PbGe3 in P-4m2 by r2SCAN (remark: without LO-TO splitting) => highest optical phonon frequency at Γ 242 1/cm
trigonal BeMgPH in P3m1 by MACE-MPA-0 (machine-learned potential) (remark: without LO-TO splitting) => highest optical phonon frequency at Γ 1411 1/cm
tetragonal MgCr4 in I4/m by HSE06 (remark: without LO-TO splitting) => highest optical phonon frequency at Γ 400 1/cm
monoclinic TlCaSbI4Br2 in C2 by PET-MAD-S 1.6 (machine-learned potential) (remark: without LO-TO splitting) => highest optical phonon frequency at Γ 193 1/cm
CsSrAs in P4/nmm by PET-OMAD-S (machine-learned potential) (remark: without LO-TO splitting) => highest optical phonon frequency at Γ 154 1/cm
ε1-Cu3Ge in Pmmn, -0.75% biaxial strain in the (001) plane by PBEsol (remark: without LO-TO splitting) => highest optical phonon frequency at Γ 251 1/cm
tetragonal LiIr3 in P4/mmm by vdW-DF-cx (remark: without LO-TO splitting) => highest optical phonon frequency at Γ 474 1/cm
Sc2S in P-3m1, +1.2% uniaxial strain along [1-100] by PET-MAD-S 1.6 (machine-learned potential) (remark: without LO-TO splitting) => highest optical phonon frequency at Γ 320 1/cm
TaMoAu2 in Pmmm by MACE-MPA-0 (machine-learned potential) (remark: without LO-TO splitting) => highest optical phonon frequency at Γ 166 1/cm
tetragonal LaMgGe2 in P4/mmm by HSE06 (remark: without LO-TO splitting) => highest optical phonon frequency at Γ 219 1/cm
rhombohedral As4Se3 in R-3m by MACE-MPA-0+D3(BJ) (machine-learned potential) (remark: without LO-TO splitting) => highest optical phonon frequency at Γ 248 1/cm
rhombohedral Ag2AuNi in R3m by r2SCAN (remark: without LO-TO splitting) => highest optical phonon frequency at Γ 218 1/cm